Hf2Zr2C3As [R-3m]
functional: DFT-PBEsol
density: 9.566 g/cm³
mean distance to the nearest neighbour: 2.337 Å
lattice constant a: 3.361 Å
lattice constant c: 34.62 Å
mean distance from the As site to its 6 nearest neighbours: 2.716 Å

Ga3PSb2 [I-4m2]
functional: DFT-PBE
volume: 27 Å³/atom

CdSnO2 [P4/nmm, no. 129]
functional: PET-MAD-S 1.6+D3(BJ) (machine-learned potential)
volume: 16 Å³/atom

Sr2TiSnO6 [Fm-3m], +3% uniaxial strain along [110], other dimensions held
functional: rigid-ion Morse (force field)
energy relative to the unstrained cell: 9.814 meV/atom
uniaxial stress, positive in tension: 7.971 GPa